Computed values

Al₅N₃As₂ [C2] was studied in LDA, where its electron effective mass equals 0.28 mₑ.
Within PBEsol+U, Gd₂Nb₂PO₇ [P1] (pair in the middle configuration) is found to have a net μ_spin per cell of 28 Bohr magnetons and a largest atomic spin magnetic moment of 6.853 Bohr magnetons.
A palladium atom occupying a gold lattice site in Au₃Cu₂Zn₃ [P6̄2m] (site fraction 1/9) was studied in MS1 (remark: doubtful: it includes the strain energy of another functional's geometry), where its substitution energy E_sub equals -0.43 eV.
A (112̄0)-oriented surface of BaMnPtO₆ [P312] (thickness t = 7.7 Å) was studied in HISS (remark: doubtful: the run may have ended in a false, metastable or unconverged electronic or spin state), where its CBM depth below vacuum equals 5.93 eV.
Within r2SCAN, a hydrogen atom occupying an oxygen lattice site (site 2 of 3) in theta-aluminum oxide (site fraction 1/36) (remark: doubtful: a missing or small moment may come from starting with too little spin, or none) is found to have a substitution energy E_sub of 8.80 eV.
Within LDA, a sheet of CoTeI [C2/m] (3 layers) is found to have an E_vac − E_VBM of 4.75 eV.
Within r2SCAN+rVV10, a (1 1 0)-oriented surface of WMo₂Cr [P4mm] (thickness t = 8.7 Å) is found to have a WF of 4.78 eV.
Within rVV10, a bromine atom occupying an iodine lattice site (site 3 of 3) in gallium diiodide [Cm] (site fraction 1/16) is found to have a substitution energy E_sub of -0.35 eV.
Within HSE06, a (1 0 0)-oriented surface of ordered Sn₀.₈Ge₀.₂Te [I4] (thickness t = 9.8 Å) is found to have a CBM depth below vacuum of 3.54 eV.
Nb substituting for Zr in ZrTaO4 [P-1] (1 in 6) was studied in PBEsol+DMFT, where its largest persistent d-electron local moment in the paramagnet equals 0.174 Bohr magnetons and its max. instantaneous d moment equals 1.475 Bohr magnetons.
Within PBEsol, MnFe₄Al₃ [P4/mmm] is found to have a cell length a of 2.805 Å and a unit cell dimension c of 11.39 Å.
Within HSE06, ZrSi2O6 [C2/c] is found to have a cell length a of 9.917 Å, a lattice parameter b of 9.189 Å and a unit cell dimension c of 5.384 Å.
Rh₅Co₈Ni₃ [P3m1] was studied in HSE06 (remark: doubtful: the cell isn't fully relaxed), where its average DOS within approximately ±0.4 eV of the Fermi level equals 0.448 states/eV per atom, its spin polarization around the Fermi energy equals -30.81 % and its largest atomic spin magnetic moment equals 2.261 Bohr magnetons.
A neutral iodine vacancy in CsICl₆ [R3̄m] (supercell of 32 atoms) was studied in r2SCAN (remark: doubtful: the cell's symmetry or starting geometry may have kept it from a lower structure), where its average nearest-neighbor outward relaxation at the defect site equals -0.241 Å and its maximum host-atom displacement Δr_max equals 0.787 Å.
Within HSE06, uranium oxytelluride [P4/nmm] (remark: doubtful) is found to have an average DOS within approximately ±0.4 eV of the Fermi level of 0.058 states/eV per atom and a spin polarization around the Fermi energy of 36.61 %.
AcLaS₄ [Cm] was studied in PET-OMat-S (machine-learned potential), where its modulus of rigidity (Hill average) equals 21.93 GPa, its Young's modulus (Voigt–Reuss–Hill average) equals 58.43 GPa, its νH equals 0.332, its aggregate compressional wave velocity VP equals 4.166 km s⁻¹, its transverse wave speed cT in a polycrystalline solid equals 2.089 km s⁻¹ and its Debye temperature derived from elastic moduli equals 231.9 K.
Within HSE06, a (0 0 1)-oriented surface of MoIrAl [Imma] (thickness t = 11.2 Å) is found to have a WF of 5.06 eV.
Within PET-MAD-S 1.6 (machine-learned potential), a neutral Ge vacancy (site 2 of 5) in Sn6Ge5Si [P3m1] (36-atom cell, from the pure elements) is found to have a defect formation enthalpy ΔHf of 0.50 eV.
Within HSE06, the (100) surface of CsAgBr2 [P4/nmm] (10.4 Å film) is found to have an average nearest-neighbor distance ⟨dNN⟩ of 2.928 Å, a film thickness (nucleus to nucleus) of 8.368 Å and a shortest interatomic distance of 2.614 Å.
Y3Co2Ni [P4/mmm] was studied in LDA, where its net magnetization equals 0.18 μB/atom.
A titanium atom occupying a scandium lattice site (next to 4 Pt and 4 Rh) in Sc₃Rh₂Pt [P4/mmm] (Ti doping level: 3.7%) was studied in r2SCAN, where its average DOS within approximately ±0.4 eV of the Fermi level equals 0.543 states/eV per atom.
Within SevenNet-l3i5 (machine-learned potential), K₂Cd₂STe₂ [C2/m] is found to have a modulus of rigidity (Hill average) of 6.90 GPa, a Young's modulus (Voigt–Reuss–Hill average) of 18.05 GPa, a νH of 0.307, an aggregate compressional wave velocity VP of 2.495 km s⁻¹, a transverse wave speed cT in a polycrystalline solid of 1.315 km s⁻¹ and a Debye temperature derived from elastic moduli of 133.7 K.
Mg₂Ir₃Zn₆ [C2/m] was studied in r2SCAN, where its average DOS within approximately ±0.4 eV of the Fermi level equals 0.372 states/eV per atom.
1T-silicon ditelluride was studied in HSEsol, where its average DOS within approximately ±0.4 eV of the Fermi level equals 0.321 states/eV per atom.